Simulation summary

Cd4AgGaO6 [P2/m]
functional: PBEsol
volume: 12.5 A^3/atom

rhombohedral ordered W₀.₂Mo₀.₈ [R-3m, no. 166]
functional: LDA
mean density of states in a window of roughly ±0.2 eV centred on EF: 0.844 states/eV per atom

tetragonal CaTiO₃ [I4/mcm, no. 140]
functional: SevenNet-l3i5 (machine-learned potential)
E_form: -3.13 eV per atom
experimental value: CaTiO3 (Pnma): formation enthalpy = -1660.6 kJ/mol (298 K)

triclinic TiSi₂GeO₈ [P-1, no. 2], at 12 GPa
functional: GLLB-SC
remark: doubtful
electron effective mass: 2.20 m_e